First-principles data

PBEsol gives a sheet of Sn3S3TeSe2 (remark: doubtful) an ionisation energy of 6.05 eV.
PBEsol gives In5P2Sb3 (Imm2) an E_f of -0.10 eV atom⁻¹.
PET-OMAD-S (machine-learned potential) gives InGaAlN3 (P3m1, No. 156) an incompressibility of 164 GPa.
r2SCAN gives an Al substitutional on Si in rock-salt silicon carbide (3.7% Al) a cell length a of 4.031 Å, an average distance from the dopant site to its 6 nearest neighbors of 2.076 Å and a relative change in volume per atom of 0.170 %.
rev-vdW-DF2 gives a neutral H interstitial in MoSeTe (P-6m2) (24-atom cell) a maximum displacement of a host atom from its unrelaxed position of 0.033 Å.
PBE predicts that ZrTiVN3 (P-3m1, No. 164) has a cell length a of 3.070 Å and a unit-cell parameter c of 14.92 Å.
PBEsol gives the (11-20) face of ScTlSe2 (R-3m, No. 166) (7.8 Å film) a conduction band minimum below the vacuum level of 3.53 eV.
PBEsol gives a neutral missing N atom (next to 2 Sc and 4 Y) in Y2Sc2InN5 (C2/m, No. 12) (30-atom cell) an average nearest-neighbor outward relaxation at the defect site of 0.076 Å and a maximum displacement of a host atom from its unrelaxed position of 0.127 Å.